Compound & Space group & lab value & Method & Remark & Result \\
\hline
cadmium selenide & Fm$\bar{3}$m & CdSe (phase not stated): band gap = 1.8 eV (bulk value) & SCAN & - & theoretical energy gap 0.0 eV \\
Co1 Ga2 Mg1 Sr1 & P4/mmm & - & SOGGA & doubtful & magnetic moment 0.0 μB/atom \\